Computed values

r2SCAN+rVV10 predicts that one Ar atom in amorphous-phase HfO₂ (lowest-energy site in one cell, centered 2.34 Å from the nearest atom of the pristine glass, shortest contact Ar–O 2.57 Å) (remark: not checked against measurements; a learned potential made the glass; bonds of the glass change) has an E_sol (vs. free gas, < 0 if bound) of 1.58 eV and a solution-energy zero-point correction ΔE_ZPE of 0.04 eV.

r2SCAN+rVV10 gives one CH4 molecule in organosilica glass (SiCOH) with Si:CH3 = 3:2 (model composition Si₂₇C₁₈O₄₅H₅₄) (most stable location in one simulation box, center-to-nearest-atom distance in undisturbed glass: 2.58 Å, shortest H···H contact: 2.34 Å) (remark: not checked against measurements; the glass is a bond-switching model) an E_sol (vs. free gas, < 0 if bound) of -0.22 eV and a solution-energy zero-point correction ΔE_ZPE of 0.06 eV.

r2SCAN on r2SCAN+rVV10 geometries gives one NH3 molecule in amorphous Si₂₈B₂₄N₅₄C₈H₁₀ cell representing SiBCN with 8 at.% H (lowest-energy site in one cell, centered 2.24 Å from the nearest atom of the pristine glass, shortest contact N–Si 2.05 Å) (remark: not checked against measurements; the glass is a bond-switching model; for the intact gas, which may also react with the glass) an E_sol (vs. free gas, < 0 if bound) of -1.14 eV.

RPBE on rescaled r2SCAN geometries predicts that interstitial F in TiN (titanium nitride) (Fm3̄m) (lowest-energy site, F coordinated by 4 Ti and 4 N, relative to gas-phase F₂) (remark: not checked against measurements) has a heat of solution without zero-point correction of 2.76 eV and a solution energy E_sol with r²SCAN ZPE of 2.84 eV.

DFT-r2SCAN gives Mn replacing N in Ta₂N (ditantalum nitride) (P3̄1m) (lowest-energy inequivalent site) (remark: not checked against measurements) a heat of solution of manganese (references: bulk Mn, N₂) of 7.13 eV.

DFT-r2SCAN gives interstitial Zn in TiC (titanium carbide) (Fm3̄m) (remark: not checked against measurements; it pushes an atom of C off its site) a heat of solution of Zn from bulk zinc of 6.06 eV.

optB86b-vdW on r2SCAN geometries predicts that Ru replacing Al in TiAl₃ (titanium trialuminide) (I4/mmm) (most stable of the symmetry-inequivalent sites, chemical-potential limits from the pure elements or the onset of spontaneous vacancies, other compounds neglected) (remark: not checked against measurements) has an E_sol(Ru), Ti-rich, μ_Ru = E_bulk(Ru) of -0.12 eV and an E_sol(Ru), Al-rich, μ_Ru = E_bulk(Ru) of 0.42 eV.

optB86b-vdW on r2SCAN geometries predicts that interstitial Ru in AlTi₂C (P6₃/mmc) (remark: not checked against measurements) has a heat of solution of Ru from bulk ruthenium of 0.61 eV.

DD-PBE0 on r2SCAN geometries gives an Ru atom dissolved interstitially in amorphous La₂O₃ (q = -1, midgap Fermi level, mean over the most stable site in each supercell) (remark: not checked against measurements; a learned potential made the glass; charge or spin leaves the guest in some cells; the glass settled further in some cells) a solution energy relative to an isolated Ru atom of -1.77 eV.

DFT-r2SCAN gives Ru replacing C in W₂C (ditungsten carbide) (P3̄1m) (lowest-energy inequivalent site) (remark: not checked against measurements) an E_sol(Ru), μ_Ru = E_bulk(Ru), μ_C = E(diamond) of 4.44 eV.

r2SCAN on r2SCAN+rVV10 geometries predicts that one CO2 molecule in borophosphosilicate glass with three B and two P to 14 Si (modelled as Si28B6P4O75) (at one cell's lowest site, centred 2.71 Å from the nearest atom of the undisturbed glass, closest contact C to O 2.77 Å) (remark: not checked against measurements; the glass is a bond-switching model) has an E_sol (vs. free gas, < 0 if bound) of -0.18 eV.

PBE0-D3(BJ) on r2SCAN+rVV10 geometries predicts that one Ne atom in hydrogenated a-SiCN containing 39 atom % H (Si₃₆N₂₂C₂₈H₅₄ supercell) (lowest-energy site in one cell, centered 2.54 Å from the nearest atom of the pristine glass, shortest contact Ne–H 2.55 Å) (remark: not checked against measurements; the glass is a bond-switching model) has an E_sol (vs. free gas, < 0 if bound) of -0.07 eV.

r2SCAN+rVV10 on rescaled r2SCAN geometries predicts that interstitial B in Ni₃Si (trinickel silicide) (Pm3̄m) (energetically preferred site, surrounded by 6 Ni, B chemical potential set by rhombohedral α-B) (remark: not checked against measurements) has a heat of solution without zero-point correction of 0.97 eV.

DFT-r2SCAN predicts that an extra Mo atom in amorphous Zn2SiO4 (charge +1, Fermi level at mid-gap, mean over cells' lowest sites) (remark: not checked against measurements; a learned potential made the glass; an electronic state is unsure) has a heat of solution relative to bulk Mo of 0.96 eV and a solution energy relative to an isolated Mo atom of -4.65 eV.

RPBE on r2SCAN geometries gives Zn on N's site in HfN (Fm-3m) (remark: not checked against measurements) a heat of solution of zinc (references: bulk Zn, N₂) of 6.12 eV.

DFT-r2SCAN gives W replacing Co in CoSi₂ (cobalt disilicide) (Fm3̄m) (remark: not checked against measurements) a solution energy of W relative to bulk W and bulk Co of 3.24 eV.

PBEsol on r2SCAN geometries predicts that Ta replacing Zr in ZrN (zirconium nitride) (Fm3̄m) (remark: not checked against measurements) has a solution energy of Ta relative to bulk Ta and bulk Zr of 1.69 eV.

optB86b-vdW on r2SCAN geometries predicts that Ru replacing Ti in Ti₅Si₃ (pentatitanium trisilicide) (P6₃/mcm) (lowest-energy inequivalent site) (remark: not checked against measurements) has a solution energy of Ru relative to bulk Ru and bulk Ti of 0.04 eV.

DFT-r2SCAN predicts that an extra Ta atom in amorphous Ti37Al27C36 (relaxed from the largest voids, mean over sites) (remark: not checked against measurements; a learned potential made the glass) has a heat of solution relative to bulk Ta of -0.01 eV.

r2SCAN+rVV10 on rescaled r2SCAN geometries predicts that one C atom captured by the Ir monovacancy in IrSi (iridium monosilicide) (Pnma) (3 Si and 1 Ir around C, counting Ir vacancy formation relative to pure Ir, C supplied by CH₄ with loss of H₂) (remark: not checked against measurements) has a heat of solution without zero-point correction of 5.15 eV and a solution energy E_sol with r²SCAN ZPE of 4.59 eV.

RPBE on r2SCAN geometries gives an Ge atom dissolved interstitially in amorphous Ti₄₂C₁₇N₄₁ (largest interstitial voids as initial sites, relaxed, arithmetic mean over sites) (remark: not checked against measurements; a learned potential made the glass) a heat of solution relative to bulk Ge of 1.49 eV.

r2SCAN on r2SCAN+rVV10 geometries gives one NO molecule in amorphous-phase Si₄O₅N₂ (lowest-energy site in one cell, centered 2.6 Å from the nearest atom of the pristine glass, shortest contact N–O 2.75 Å) (remark: not checked against measurements; a learned potential made the glass; the search can miss sites where the gas takes an electron or reacts) an E_sol (vs. free gas, < 0 if bound) of -0.04 eV.

r2SCAN+rVV10 on r2SCAN geometries predicts that an Bi atom dissolved interstitially in amorphous SiO₂ (q = +3, midgap Fermi level, mean over the most stable site in each supercell) (remark: not checked against measurements; a learned potential made the glass) has a heat of solution relative to bulk Bi of 6.52 eV and a solution energy relative to an isolated Bi atom of 3.97 eV.

r2SCAN on r2SCAN+rVV10 geometries gives one NH3 molecule in low-density amorphous SiO₂ (lowest-energy site in one cell, centered 2.45 Å from the nearest atom of the pristine glass, shortest contact N–Si 2.00 Å) (remark: not checked against measurements; the glass is a bond-switching model) an E_sol (vs. free gas, < 0 if bound) of -0.82 eV.

PBEsol on r2SCAN geometries predicts that Mn replacing W in WN (tungsten mononitride) (Pm3̄m) (rich limits from the elemental reference phases or the onset of spontaneous vacancy formation, neglecting secondary compound phases) (remark: not checked against measurements) has an E_sol(Mn), W-rich, μ_Mn = E_bulk(Mn) of 0.94 eV and an E_sol(Mn), N-rich, μ_Mn = E_bulk(Mn) of -0.15 eV.

r2SCAN+rVV10 gives one NO molecule in amorphous Si₄₄N₆₂H₂₆ (a model of SiN:H at 20 at.% H concentration) (lowest-energy site in one cell, centered 2.05 Å from the nearest atom of the pristine glass, shortest contact N–H 2.15 Å) (remark: not checked against measurements; the glass is a bond-switching model; the search can miss sites where the gas takes an electron or reacts) an E_sol (vs. free gas, < 0 if bound) of -0.07 eV and a solution-energy zero-point correction ΔE_ZPE of 0.04 eV.

PBE0-D3(BJ) on r2SCAN+rVV10 geometries gives one CH4 molecule in hydrogenated a-Si containing 10 atomic percent hydrogen (represented by H₁₂Si₁₀₈) (most stable location in one simulation box, center-to-nearest-atom distance in undisturbed glass: 2.53 Å, shortest H···H contact: 2.21 Å) (remark: not checked against measurements; a learned potential made the glass) an E_sol (vs. free gas, < 0 if bound) of -0.37 eV.

DFT-r2SCAN predicts that interstitial Cl in RuSi (Pm-3m) (most stable site, Cl next to 2 Si and 4 Ru, Cl taken from HCl with release of H2) (remark: not checked against measurements; the small cell strains the interstitial, raising its energy) has a heat of solution without zero-point correction of 9.83 eV and a zero-point-corrected energy of solution ΔE_sol of 9.83 eV.

PBE0-D3(BJ) on r2SCAN+rVV10 geometries predicts that one Ne atom in P-doped amorphous SiO2 (PSG) with eight Si atoms for every P atom (simulation cell Si₃₂P₄O₇₄) (lowest-energy site in one cell, centered 2.93 Å from the nearest atom of the pristine glass, shortest contact Ne–O 2.94 Å) (remark: not checked against measurements; the glass is a bond-switching model) has an E_sol (vs. free gas, < 0 if bound) of -0.08 eV.

PBEsol on r2SCAN geometries gives a substitutional Ti dopant in Rh (rhodium) (Fm3̄m) (remark: not checked against measurements) a heat of solution of Ti from bulk titanium of -2.40 eV.

DFT-r2SCAN predicts that Si replacing Al in NiAl (nickel monoaluminide) (Pm3̄m) (rich limits from the elemental reference phases or the onset of spontaneous vacancy formation, neglecting secondary compound phases) (remark: not checked against measurements) has an E_sol(Si), Ni-rich, μ_Si = E_bulk(Si) of -0.96 eV and an E_sol(Si), Al-rich, μ_Si = E_bulk(Si) of 0.10 eV.

DD-PBE0 on r2SCAN geometries gives an extra Cu atom in organosilicate glass (SiCOH) with CH2 as a quarter of its bridges (charge 0, mean over cells' lowest sites) (remark: not checked against measurements; the glass is a bond-switching model) a solution energy relative to an isolated Cu atom of 0.21 eV.